{"formula": "indium-doped o-HfO₂ (Pbcn), dopant content 6.25% of cation sites, compensating oxygen-vacancy content 1.56% of oxygen sites", "case": "polar-phase (001) in-plane lattice, ε∥ = -2%, this phase in its lowest-energy epitaxial orientation, single quasirandom Hf₃₀In₂O₆₃ supercell", "xc": "r²SCAN+rVV10", "average Bader charge per In atom [e]": 1.99, "average Bader charge per Hf atom [e]": 2.73, "average Bader charge per O atom [e]": -1.36}